Hf6ReW2Pt3 (space group #65) | HSEsol | calculated band gap 0.00 eV